First-principles data

formula & space group & case & theory & remark & surface formation energy [J m-2] \\
\hline
Cu₂ZnSnO₄(101̄) slab & C2/m, No. 12 & - & r2SCAN & - & 1.04 \\
LuBi₃O₆(101̄0) slab & P31c, No. 159 & - & r2SCAN & perhaps lowered by a distortion & 0.49 \\
ScTi₂Ru₃(100) slab & Cmmm, No. 65 & - & r2SCAN & - & 2.60 \\
Ga2AlO4 & R3m & (01-12) surface & r2SCAN & may be polar & 1.29 \\